Compound & Case & Functional & Remark & Energy of the electron-impact ionisation cross-section maximum [eV] \\
\hline
gaseous SiH(NH2) & name: amidohydridosilicon & binary-encounter-Bethe (BEB) theory on G0W0 levels//ωB97X-D3(BJ) & not checked against measurements & 61 \\
gaseous CaO & name: calcium monoxide & binary-encounter-Bethe (BEB) theory on G0W0 levels//ωB97X-D3(BJ) & not checked against measurements & 53 \\
gaseous Ga(tBu) & name: (tert-butyl)gallium & binary-encounter-Bethe (BEB) theory on G0W0 levels//ωB97X-D3(BJ) & not checked against measurements & 69 \\
gaseous BH(OMe) & name: hydrido(methoxo)boron & binary-encounter-Bethe (BEB) theory on G0W0 levels//ωB97X-D3(BJ) & not checked against measurements & 77 \\
gaseous GaMe(NEt2) & name: (diethylamido)(methyl)gallium & binary-encounter-Bethe (BEB) theory on G0W0 levels//ωB97X-D3(BJ) & not checked against measurements & 72 \\
gaseous (SiH3)2O & name: disiloxane & binary-encounter-Bethe (BEB) theory on G0W0 levels//ωB97X-D3(BJ) & not checked against measurements & 70 \\
gaseous AsCl2(hmds) & name: (bis(trimethylsilyl)amino)dichloroarsine & binary-encounter-Bethe (BEB) theory on Hartree-Fock orbitals with an ωB97M-V threshold & not checked against measurements & 72 \\
gaseous SbCl3(py) & name: trichloro(pyridine)antimony & binary-encounter-Bethe (BEB) theory on Hartree-Fock orbitals with an ωB97M-V threshold & not checked against measurements & 72 \\
gaseous BCl2(Me-amd) & name: dichloro(N,N'-dimethylacetamidinato)borane & binary-encounter-Bethe (BEB) theory on G0W0 levels//ωB97X-D3(BJ) & not checked against measurements & 72 \\
gaseous SiF3(dmae) & name: (2-dimethylaminoethoxy)trifluorosilane & binary-encounter-Bethe (BEB) theory on G0W0 levels//ωB97X-D3(BJ) & not checked against measurements & 91 \\
gaseous CdF2 & name: cadmium difluoride & binary-encounter-Bethe (BEB) theory on G0W0 levels//ωB97X-D3(BJ) & not checked against measurements & 112 \\
gaseous SiCl3(NCO) & name: trichloro(isocyanato)silane & binary-encounter-Bethe (BEB) theory on G0W0 levels//ωB97X-D3(BJ) & not checked against measurements & 76 \\
gaseous SbH2(OSiMe3) & name: dihydrido(trimethylsiloxo)antimony & binary-encounter-Bethe (BEB) theory on G0W0 levels//ωB97X-D3(BJ) & not checked against measurements & 68 \\
gaseous ZnCl(OiPr) & name: chloro(isopropoxo)zinc & binary-encounter-Bethe (BEB) theory on G0W0 levels//ωB97X-D3(BJ) & not checked against measurements & 81 \\
gaseous GeH(NMe2) & name: (dimethylamido)hydridogermanium & binary-encounter-Bethe (BEB) theory on G0W0 levels//ωB97X-D3(BJ) & not checked against measurements & 66 \\
gaseous SbO & name: antimony monoxide & binary-encounter-Bethe (BEB) theory on G0W0 levels//ωB97X-D3(BJ) & not checked against measurements & 66 \\
gaseous Ge(MeCp)2 & name: bis(methylcyclopentadienyl)germanium & binary-encounter-Bethe (BEB) theory on Hartree-Fock orbitals with an ωB97M-V threshold & not checked against measurements & 70 \\
gaseous SnH2(NH2)2 & name: diamidodihydridotin & binary-encounter-Bethe (BEB) theory on G0W0 levels//ωB97X-D3(BJ) & not checked against measurements & 68 \\
gaseous ZnMe(CF3) & name: methyl(trifluoromethyl)zinc & binary-encounter-Bethe (BEB) theory on G0W0 levels//ωB97X-D3(BJ) & not checked against measurements & 104 \\
gaseous TeMe(OSiMe3) & name: methyl(trimethylsiloxo)tellurium & binary-encounter-Bethe (BEB) theory on G0W0 levels//ωB97X-D3(BJ) & not checked against measurements & 68 \\
gaseous GaCl(NMe3) & name: chloro(trimethylamine)gallium & binary-encounter-Bethe (BEB) theory on G0W0 levels//ωB97X-D3(BJ) & not checked against measurements & 71 \\
gaseous GaCl3(py) & name: trichloro(pyridine)gallium & binary-encounter-Bethe (BEB) theory on G0W0 levels//ωB97X-D3(BJ) & not checked against measurements & 74 \\
gaseous As(NEtMe)2(OH) & name: bis(ethylmethylamino)(hydroxy)arsine & binary-encounter-Bethe (BEB) theory on Hartree-Fock orbitals with an ωB97M-V threshold & not checked against measurements & 78 \\
gaseous NSi2H6 & name: disilylaminyl radical & binary-encounter-Bethe (BEB) theory on G0W0 levels//ωB97X-D3(BJ) & not checked against measurements & 65 \\
gaseous SiMe3(OEt) & name: ethoxytrimethylsilane & binary-encounter-Bethe (BEB) theory on G0W0 levels//ωB97X-D3(BJ) & not checked against measurements & 74 \\
gaseous Ge(dmae)2 & name: bis(2-dimethylaminoethoxo)germanium & binary-encounter-Bethe (BEB) theory on G0W0 levels//ωB97X-D3(BJ) & not checked against measurements & 74 \\
gaseous AlMe2(iPr) & name: isopropyldimethylaluminium & binary-encounter-Bethe (BEB) theory on G0W0 levels//ωB97X-D3(BJ) & not checked against measurements & 68 \\
gaseous TeEt2 & name: diethyltellurium & binary-encounter-Bethe (BEB) theory on G0W0 levels//ωB97X-D3(BJ) & not checked against measurements & 63 \\
gaseous SiCl(SH) & name: chloro(sulfanyl)silicon & binary-encounter-Bethe (BEB) theory on G0W0 levels//ωB97X-D3(BJ) & not checked against measurements & 60 \\
gaseous Si(NHtBu) & name: (tert-butylamido)silicon & binary-encounter-Bethe (BEB) theory on G0W0 levels//ωB97X-D3(BJ) & not checked against measurements & 67 \\
gaseous MgHEt & name: ethylhydridomagnesium & binary-encounter-Bethe (BEB) theory on G0W0 levels//ωB97X-D3(BJ) & not checked against measurements & 60 \\
gaseous Sn(O2CH) & name: (formato)tin & binary-encounter-Bethe (BEB) theory on G0W0 levels//ωB97X-D3(BJ) & not checked against measurements & 70 \\